Simulation summary

orthorhombic Li2AgAlN2 (100) surface in Pmn21, 6.4 Å film
functional: GGA-PBE
remark: doubtful: the cells may differ in a second way, such as a distortion that only some of them made, so their differences needn't come from the stated change
surface energy: 0.57 J/m²

cubic NiIn2 in Fm-3m, neutral interstitial H atom (H_i), 24-atom cell, Ni-rich
functional: r²SCAN
formation energy: 0.45 eV